AgScO₂ (P6₃/mmc)
functional: DFT (PBEsol)
mean electron mass: 0.58 electron masses

3C-carborundum (F4̄3m), ε_biax = +1% in the (001) plane, all other strains zero
functional: DFT (r2SCAN)
remark: doubtful: the result may have an error that comes from the set-up or the analysis
mean electron mass: 0.30 electron masses
lab value: unstrained SiC (zincblende, F-43m): electron mass 0.31 m_e